DFT results

Formula; Case; Functional; Remark; Mean bond length in cation layer 1 (counted from the face with the higher vacuum level) [Å]; Mean bond length in cation layer 2 (counted from the face with the higher vacuum level) [Å]; Mean bond length in cation layer 3 (counted from the face with the higher vacuum level) [Å]; Mean bond length in cation layer 4 (counted from the face with the higher vacuum level) [Å]; Mean bond length in cation layer 5 (counted from the face with the higher vacuum level) [Å]; Mean bond length in cation layer 6 (counted from the face with the higher vacuum level) [Å]
T-phase (P42/nmc) HfO₂ (112) film with 8 layers of metal ions and vacuum on both sides; indexed using lattice constants 3.6 × 3.6 × 5.2 Å, double-sided O adsorption as peroxo species, +1 O per face per lateral cell of 36 Å²; r2SCAN+rVV10; not checked against measurements; 2.095; 2.102; 2.159; 2.126; 2.101; 2.170